## Ti substituting for Al at the Σ7 (321)[-111] symmetric tilt grain boundary in CsCl-type NiAl, Γ = 1/0.92 atoms/nm²
DFT-r2SCAN results
remark: not checked against measurements
minimum segregation energy over all sites, relative to a substitutional site in bulk NiAl (negative if bound): -0.35 eV